HSE06 predicts that CoCu4Al5 (C2/m) has a theoretical band gap of 0.00 eV.
HSE06 gives the (001) facet of La8Al2Ge (C2/m) (6.7 Å thin film) a theoretical band gap of 0.00 eV.